Calculated properties

Ta3CN2 (Amm2)
functional: PBE
density of states within about 0.2 eV of the Fermi level: 0.221 states/eV per atom

1T-TiSe2
functional: LDA (VWN)
density of states within about 0.2 eV of the Fermi level: 0.327 states/eV per atom
mean Fermi velocity: 4.257 10⁵ m/s

L10 NiPt (P4/mmm), (110) surface, 3.8 Å film
functional: PBEsol
density of states within about 0.2 eV of the Fermi level: 1.583 states/eV per atom
spin polarisation near the Fermi level: -48.55 %
largest spin moment on one atom: 0.777 μB

Mg2Bi (Amm2)
functional: r²SCAN
density of states within about 0.2 eV of the Fermi level: 0.362 states/eV per atom